With DFT (PBEsol), we obtain for the band of the antisymmetric C-H stretch of CH3 bonded to O (2 modes per cell) at the reacting site before the step OMe* → O* + CH3* (earlier: OMe is adsorbed alone) on Ru(0001) (clean) (1.0 nm² cell) (remark: not checked against measurements) an IR intensity per cell with the field normal to the surface of 0.0 km/mol.
Calculations on the band of the C-H stretch of CH2 bonded to C and Ir (mixed with the antisymmetric C-H stretch of CH3 bonded to C; the higher in wavenumber of 2 such; one mode per cell) at the reacting site after the step ZnEt* → Zn* + Et* (earlier: ZnEt2 dissociates at its bond to Et) on Ir(111) (clean) (1.0 nm² cell) with rev-vdW-DF2 (remark: not checked against measurements; the product may have lower forms) yield an IR intensity per cell with the field normal to the surface of 1.1 km/mol.
With DFT (PBEsol), we obtain for the band of the antisymmetric C-H stretch of CH2 bonded to two C (one mode per cell) at the reacting site before the step O-H* + O-Ru(EtCp)* → (O)2Ru* + EtCpH (earlier: Ru(EtCp)(dmpd) binds at O-H and loses dmpd as Hdmpd; dmpd = 2,4-dimethylpentadienyl) on amorphous SiO2 with 4.1 OH/nm² (1.5 nm² cell) (remark: not checked against measurements; one small patch, and a learned potential made the glass; rough, from few k-points) a sum of the two in-plane components of the infrared intensity per cell of 1.9 km/mol.
With DFT (PBEsol), we obtain for the band of the umbrella of SiH3 bonded to Si (mixed with the umbrella of SiH3 bonded to Ge; one mode per cell) at the reacting site after the step Si2H6(g) → SiH3* + SiH3* (at two bonded surface atoms (bare Si and bare Ge)) on otherwise hydrogen-terminated Si(110) surface (1.3 nm² cell) (remark: not checked against measurements; the product may have lower forms) an IR intensity per cell with the field normal to the surface of 130 km/mol.
Calculations on the band of the antisymmetric Si-O stretch of O bonded to C and Si (mixed with the O-C stretch of CH2 bonded to C and O; skeletal bend at Si bonded to four O; one mode per cell) at the reacting site after the step O-H* + Si(OEt)4 → O-Si(OEt)3* + EtOH on amorphous InGaZnO4 with 6.9 OH/nm² (1.2 nm² cell) with r2SCAN+rVV10 (remark: not checked against measurements; one small patch, and a learned potential made the glass; the product may have lower forms) yield an IR intensity per cell with the field normal to the surface of 2.0 km/mol.
Calculations on the band of the O-H stretch of OH bonded to two Al (the higher in wavenumber of 2 such; 3 modes per cell) at the reacting site before the step Ru(dmbd)(CO)3 → Ru(dmbd)(CO)2* + CO (dmbd = 2,3-dimethylbutadiene) on hydroxylated α-Al2O3(0001), with 15.3 bridging OH per nm² (1.4 nm² cell) with DFT (PBEsol) (remark: not checked against measurements) yield an IR intensity per cell with the field normal to the surface of 35 km/mol.
Calculations on the band of the wag of NH2 bonded to Hf and Si (mixed with the rock of NH2 bonded to Si; the 3rd highest in wavenumber of 4 such; one mode per cell) at the reacting site after the step N-H* + HfBr4 → N-HfBr3* + HBr on (0001) surface of β-Si3N4 bearing 6.0 NH2 and 6.0 NH per square nanometer (1.5 nm² cell) with rev-vdW-DF2 (remark: not checked against measurements; the product may have lower forms) yield an IR intensity per cell with the field normal to the surface of 52 km/mol.
Calculations on the band of the twist of CH2 bonded to C and three Mo (mixed with the twist of CH2 bonded to C and two Mo; one mode per cell) at the reacting site after the step Et* → CH2=CH2* + H* (earlier: Et is adsorbed alone) on Mo(110) (clean) (1.1 nm² cell) with rev-vdW-DF2 (remark: not checked against measurements; the product may have lower forms) yield an IR intensity per cell with the field normal to the surface of 0.8 km/mol.
With DFT (PBEsol), we obtain for the band of the antisymmetric Hf-O stretch of O bonded to three Hf and Mo (mixed with the antisymmetric Mo-F stretch of F bonded to Hf and Mo; the lower in wavenumber of 2 such; one mode per cell) at the reacting site after the step O-H* + MoF6 → O-MoF5* + HF on hydroxylated monoclinic HfO2(-111), with 2.3 terminal OH and 2.3 bridging OH per nm² (1.3 nm² cell) (remark: not checked against measurements; other bonds also changed, which the equation doesn't show; the product may have lower forms; less sure, as it couples to atoms that were held) an IR intensity per cell with the field normal to the surface of 0.6 km/mol.
With DFT (PBEsol), we obtain for the band of the antisymmetric C-H stretch of CH3 bonded to C (the lower in wavenumber of 2 such; 2 modes per cell) at the reacting site after the step Ru(dmbd)(CO)3 → Ru(dmbd)(CO)2* + CO* (dmbd = 2,3-dimethylbutadiene) on W(110) (clean) (1.1 nm² cell) (remark: not checked against measurements; the product may have lower forms) an IR intensity per cell with the field normal to the surface of 8.0 km/mol.
With DFT (PBEsol), we obtain for the band of the antisymmetric Si-C stretch of CH3 bonded to Si (2 modes per cell) at the reacting site after the step C-H* + SiMe3(NMe2) → C-SiMe3* + HNMe2 on hydrogen-terminated diamond (111) surface with one H on each surface C (0.9 nm² cell) (remark: not checked against measurements; the product may have lower forms; rough, from few k-points) a sum of the two in-plane components of the infrared intensity per cell of 43 km/mol.
With rev-vdW-DF2, we obtain for the band of the Si-O stretch of OH bonded to Si (the lower in wavenumber of 2 such; 3 modes per cell) at the reacting site after the step O-H* + Hf(NMe2)4 → O-Hf(NMe2)3* + HNMe2 on fully OH-covered Si-face 4H-SiC(0001) surface (one OH on each surface Si) (1.0 nm² cell) (remark: not checked against measurements; an idealized termination; the product may have lower forms) an IR intensity per cell with the field normal to the surface of 44 km/mol.